DFT results

gaseous GaF3(PMe3), name: trifluoro(trimethylphosphine)gallium
functional: ωB97M-V//ωB97X-D3(BJ)
contribution of gallium 4s atomic orbitals to the molecular orbital holding the excess electron in the dissociated anion: 44 %
contribution of gallium 4p atomic orbitals to the molecular orbital holding the excess electron in the dissociated anion: 26 %
contribution of fluorine 2p atomic orbitals to the molecular orbital holding the excess electron in the dissociated anion: 23 %
excess-electron orbital weight outside the occupied shells of the isolated atoms (dissociated anion): 6 %
RMS radius of the excess-electron orbital in the fragmented anion: 1.8 Å